Formula & Symmetry & Case & Theory & Result \\
\hline
Pb2NiO4 & P4122 & - & r2SCAN+U & cell volume per atom 15 Å³ per atom \\
CdZnP4 & P41 & - & HSEsol & ΔE$_f$ -0.2 eV per atom \\
monoclinic AlCa$_2$O$_{18}$Sn$_5$Sr$_3$Y & #4 & (001) surface & DFT-r2SCAN & surface energy γ 1.3 J m-2 \\
trigonal Ga$_3$NaP$_4$Sn & #156 & - & DFT-HSE06 & theoretical energy band gap 1.4 eV \\